Simulation summary

[RPBE on r2SCAN geometries] iridium oxide IrO2 (space group P42/mnm, no. 136), Ru replacing O (remark: not checked against measurements): E_sol(Ru) vs. bulk Ru and O2 = 5.85 eV
[PBEsol on r2SCAN geometries] an extra Zr atom in amorphous WN, relaxed from the largest voids, mean over sites (remark: not checked against measurements; a learned potential made the glass): solution energy referenced to bulk Zr = -2.81 eV
[DD-PBE0 on r2SCAN geometries] extra Zn atom in amorphous SiOₓ with x = 1.5, charge state q = +2, electron chemical potential at midgap, average over the cells' most stable sites (remark: not checked against measurements; the glass is a bond-switching model): insertion energy relative to an isolated Zn atom = 2.27 eV
[DD-PBE0 on r2SCAN geometries] an extra Al atom in amorphous silicon oxycarbide with 9% C and no H, charge +3, Fermi level at mid-gap, mean over cells' lowest sites (remark: not checked against measurements; the glass is a bond-switching model): insertion energy relative to an isolated Al atom = -1.04 eV
[DD-PBE0 on r2SCAN geometries] an extra Li atom in amorphous CaMgSi2O6, charge +1, Fermi level at mid-gap, mean over cells' lowest sites (remark: not checked against measurements; a learned potential made the glass): insertion energy relative to an isolated Li atom = -4.08 eV
[rev-vdW-DF2 on r2SCAN+rVV10 geometries] amorphous Nb2O5 network, one He atom, lowest-energy site in one cell, centered 2.77 Å from the nearest atom of the pristine glass, shortest contact He–O 2.80 Å (remark: not checked against measurements; a learned potential made the glass): insertion energy (from the gas phase, negative when bound) = -0.03 eV
[HSE06 on r2SCAN geometries] an extra Ru atom in amorphous HfAl2O5, charge +1, Fermi level at mid-gap, mean over cells' lowest sites (remark: not checked against measurements; a learned potential made the glass; the glass settled further in some cells): insertion energy relative to an isolated Ru atom = -2.64 eV
[HSE06 on r2SCAN geometries] interstitial Ir in amorphous Al2O3, defect charge 0, energetically preferred site of each cell, arithmetic mean over cells (remark: not checked against measurements; a learned potential made the glass): insertion energy relative to an isolated Ir atom = -2.17 eV